Calculated properties

## Si₅C (P3m1, trigonal)
BLYP results
remark: doubtful: it includes the strain energy of another functional's geometry
enthalpy of formation: 0.27 eV per atom

## Sr₃Ga₂Se₆ (I4/mmm, tetragonal)
SCAN+rVV10 results
enthalpy of formation: -1.38 eV per atom

## Fr₂HfF₆ (P3̄m1, trigonal)
hybrid DFT (HSE06) results
remark: doubtful: it includes the strain energy of another functional's geometry
enthalpy of formation: -3.54 eV per atom

## In2SnGeTe4 (P2/m)
DFT (PBEsol) results
enthalpy of formation: -0.22 eV per atom

## WNbCu₃Al₃ (P4mm, tetragonal)
hybrid DFT (HSE06) results
enthalpy of formation: 0.06 eV per atom

## Zr₄Cu₃PdAl₄ (P2/m, monoclinic)
DFT (r2SCAN) results
enthalpy of formation: -0.54 eV per atom

## Pb4CdS5 (R-3m)
DFT (r2SCAN) results
enthalpy of formation: -0.69 eV per atom

## Hf4PtPd (P4/mmm)
hybrid DFT (HSE06) results
enthalpy of formation: -0.70 eV per atom

## Ga₄SiGe₃P₄ (Cm, monoclinic)
hybrid DFT (HSE06) results
enthalpy of formation: -0.30 eV per atom

## Rb2BiSbO4 (C2)
DFT (r2SCAN) results
enthalpy of formation: -1.55 eV per atom

## La6SbPSe4 (C2/m)
DFT (r2SCAN) results
enthalpy of formation: -2.08 eV per atom

## Cs₂NaScH₆ (Fm3̄m, cubic)
hybrid DFT (HSE06) results
remark: doubtful: it includes the strain energy of another functional's geometry
enthalpy of formation: -0.34 eV per atom

## Ti₃MoSi₂ (Fmm2, orthorhombic)
hybrid DFT (HSE06) results
enthalpy of formation: -0.69 eV per atom

## TaPdGe (P6̄m2, hexagonal)
RPA@r²SCAN results
enthalpy of formation: -0.35 eV per atom

## NaAlS2 (R-3m)
DFT (PBEsol) results
enthalpy of formation: -1.23 eV per atom

## Ba4N2BrI (R-3m)
DFT (PBEsol) results
enthalpy of formation: -1.27 eV per atom

## HfTaRh₆ (P4/mmm, tetragonal)
DFT (PBEsol) results
enthalpy of formation: -0.69 eV per atom

## CaZrIr (P4/nmm, tetragonal)
DFT (LDA) results
enthalpy of formation: -0.55 eV per atom

## LuSeF (P-6m2)
rev-vdW-DF2 results
enthalpy of formation: -2.81 eV per atom

## Ba₂ZnAs₂ (Ibam, orthorhombic)
DFT (PBEsol) results
enthalpy of formation: -0.97 eV per atom

## Y₄Ti₄Pb₃Ge (I4mm, tetragonal)
hybrid DFT (HSE06) results
remark: doubtful
enthalpy of formation: -0.57 eV per atom

## LaRhSiN (P4/nmm, tetragonal)
DFT (PBEsol) results
enthalpy of formation: -1.33 eV per atom

## CdHg5Se2Te4 (C2)
PET-MAD-S 1.6+D3(BJ) (machine-learned potential) results
enthalpy of formation: -0.27 eV per atom

## HfTiNbGa (P4mm, tetragonal)
r²SCAN+SOC results
enthalpy of formation: -0.28 eV per atom

## In₄Cu₄BiSb₃ (P4̄3m, cubic)
hybrid DFT (HSE06) results
enthalpy of formation: 0.01 eV per atom

## MgCdZnSeS₂ (C2, monoclinic)
DFT (PBEsol) results
enthalpy of formation: -0.90 eV per atom

## SrZnC2N4 (Cmcm)
DFT (PBEsol) results
enthalpy of formation: -0.49 eV per atom

## Hf3NbC4 (P4/mmm)
DFT (r2SCAN) results
enthalpy of formation: -1.04 eV per atom

## LiAuTe₂ (P3m1, trigonal)
DFT (r2SCAN) results
enthalpy of formation: -0.23 eV per atom

## Mg2SnSiO6 (R3)
DFT (LDA) results
enthalpy of formation: -2.74 eV per atom

## CsBe₂BO₃F₂ (R32, rhombohedral)
DFT (PBEsol) results
enthalpy of formation: -2.89 eV per atom

## TaNbMo2 (Pm)
hybrid DFT (HSE06) results
remark: doubtful: it includes the strain energy of another functional's geometry
enthalpy of formation: -0.10 eV per atom